First-principles data

| crystal | symmetry | system | experimental value | functional | remark | result |
|---|---|---|---|---|---|---|
| InGa5S6 | P3m1, No. 156 | Zn_In, 1 of 4 replaced | - | HSE06+D3(BJ) | doubtful: it includes the strain energy of another functional's geometry | substitution energy E_sub 0.93 eV |
| Ti3W2Zn | P4/mmm, No. 123 | (110) facet, film thickness 9.0 Å | - | rev-vdW-DF2 | doubtful: it includes the strain energy of another functional's geometry | surface energy σ 2.43 J/m² |
| Pd2AuSn4 | R-3m, No. 166 | - | - | PET-OMat-S (machine-learned potential) | - | atomic volume 22.6 Å3/atom |
| AuNi3Sn3 | Cm, No. 8 | (010) facet, film thickness 8.0 Å | - | DFT (r2SCAN) | - | surface energy σ 1.22 J/m² |
| HfTiSnS6 | Cm | neutral F interstitial, 27-atom cell, from the pure elements | - | PET-MAD-S 1.6+D3(BJ) (machine-learned potential) | - | defect formation enthalpy ΔHf -1.99 eV |
| La6RhCo2 | P-31m | (11-20) surface, 3.5 Å film | - | DFT (r2SCAN) | - | surface energy σ 0.86 J/m² |
| open-framework Si (Si24) | Cmcm | Rh substituting for Si (site 3 of 3), 1 in 36 | - | DFT (LDA) | doubtful: it includes the strain energy of another functional's geometry | substitution energy E_sub 0.96 eV |
| MoNiB2 | Pnma | - | - | hybrid DFT (HSE06) | - | average DOS within approximately ±0.4 eV of the Fermi level 0.191 states/eV per atom |
| Sr2Sn3O8 | C2/m, No. 12 | (110) facet, film thickness 5.6 Å | - | r2SCAN+D3(BJ)-ATM | - | VBM depth below vacuum 5.56 eV |
| InAl4P2As3 | Cm, No. 8 | - | - | DFT (LDA) | - | mh* (harmonic average over directions) 0.248 m_0 |
| NaMgAsO4 | I-4 | Ge substituting for As, 1 in 5 | - | hybrid DFT (HSE06) | - | computed maximum gap around the Fermi energy 4.282 eV; computed HOMO-LUMO energy gap ΔEHL 0.569 eV; total spin magnetic moment of the cell 1 μ_B; highest spin moment of any atom 0.221 μ_B |
| Ca2LaTaO6 | R-3, No. 148 | La_Ca (q = 0), 30 atoms per supercell | - | DD-PBE0 | - | computed maximum gap around the Fermi energy 4.138 eV; computed HOMO-LUMO energy gap ΔEHL 1.890 eV; total spin magnetic moment of the cell 1 μ_B; highest spin moment of any atom 0.414 μ_B |
| stannite-type Cu2HgSnTe4 | - | Mn_Hg, 1 of 4 replaced | - | r2SCAN+rVV10 | doubtful: the moment doesn't fit the electron count, so bands are partly filled on this k-mesh | total spin magnetic moment of the cell 4.519 μ_B; highest spin moment of any atom 4.440 μ_B |
| CsRb2IrO4 | I-4m2, No. 119 | - | - | evGW0@r2SCAN | - | computed HOMO-LUMO energy gap ΔEHL 2.500 eV |
| cesium copper tribromide (CsCuBr3) | C222_1, No. 20 | V_Cu (q = 0), 40 atoms per supercell | - | DFT (r2SCAN) | - | highest spin moment of any atom 0.494 μ_B |
| TiMo3Se6Te2 | Imm2, No. 44 | As_Se (next to 3 Mo), 1 of 12 replaced | - | rVV10 | - | average DOS within approximately ±0.4 eV of the Fermi level 0.634 states/eV per atom |
| FeRh5Ga4 | P4/mmm | (110) surface, 8.4 Å film | - | DFT (r2SCAN) | - | average DOS within approximately ±0.2 eV of the Fermi level 0.442 states/eV per atom; spin polarization P close to the Fermi level -6.04 %; highest spin moment of any atom 3.504 μ_B |
| high-temperature Ru2Ge3 | - | - | band gap = 0.34 eV (tetragonal (high-temperature), high-temperature phase, from resistivity, resistivity vs temperature) | hybrid DFT (HSE06) | - | computed maximum gap around the Fermi energy 0.779 eV; computed HOMO-LUMO energy gap ΔEHL 0.779 eV |
| ordered Si0.5Sn0.5 | I2_13, No. 199 | (001) facet, H-terminated 10.7 Å slab | - | PET-MAD-S 1.6 (machine-learned potential) | - | E_surf with the bulk solid and H2 molecules as reference states 0.132 J/m² |
| CaFeIrP2 | I-4m2, No. 119 | (100) facet, film thickness 5.8 Å | - | DFT (r2SCAN) | - | computed band gap Eg 0.00 eV |
| BaSr3Pd | Pm-3m, No. 221 | V_Pd (q = 0), 35-atom supercell, elemental reference states | - | r2SCAN-L | doubtful: it includes the strain energy of another functional's geometry | defect formation enthalpy ΔHf 1.22 eV |
| Zr2RuGa3 | P6_3/mmc, No. 194 | (10-10) facet, film thickness 13.5 Å | - | hybrid DFT (HSE06) | - | work function Φ 3.67 eV |
| Na2SrSnI6 | R3 | neutral Sr vacancy, 40-atom cell | - | hybrid DFT (HSE06) | - | computed maximum gap around the Fermi energy 2.891 eV; total spin magnetic moment of the cell 2 μ_B; highest spin moment of any atom 0.154 μ_B |
| UPO4Cl | Cmcm, No. 63 | (001) facet, film thickness 3.5 Å | - | PBEsol+SOC | - | VBM depth below vacuum 4.88 eV |